| compound | case | theory | remark | log10 of the Si3N4/SiO2 uptake rate ratio at 250 °C | log10 of the Si3N4/SiO2 uptake rate ratio at 350 °C |
|---|---|---|---|---|---|
| amorphous Si3N4 with 4.3 NH2 and 4.3 NH per nm² versus amorphous SiO2 with 4.1 OH per nm² | initial uptake of bis(2,4-dimethylpentadienyl)ruthenium with no inhibitor, precursor at 10 Pa | transition-state theory on HSE06-D3(BJ)//r2SCAN+rVV10 (no better than guessing on published processes) | r2SCAN+rVV10 missed its lab check on sticking probabilities; first steps on ideal surfaces, not a film's selectivity; one patch of a glass that a learned potential made; the slab has a lower form; this approach missed its lab check on selectivity; uptake on SiO2 is rough | -0.7 | -0.4 |